First-principles data

CsAgCl3 (I4/mmm, tetragonal) / r2SCANh / E_f: -1.32 eV per atom
Lu3O4Cl (R-3m) / r²SCAN / E_f: -3.59 eV per atom